First-principles data

KSrBi [F-43m]; DFT (PBE); volume: 46 Å³/atom
Tl₃Fe₅O₉ [#2]; DFT (r2SCAN); volume: 14 Å³/atom
CaAl2Se4 [Fd-3m]; DFT (r2SCAN); volume: 25 Å³/atom
KLu₂F₇ [#65]; DFT (r2SCAN); volume: 16 Å³/atom
Sr2ScGaO5 [Ima2]; DFT (PBE); volume: 15 Å³/atom
3R-molybdenum diselenide [#160]; r2SCAN+D4; volume: 21 Å³/atom
FeNi₂Pt [#131]; r2SCAN+rVV10; volume: 12 Å³/atom
K₅Na₂O₂F₃ [#139]; DFT (r2SCAN); volume: 18 Å³/atom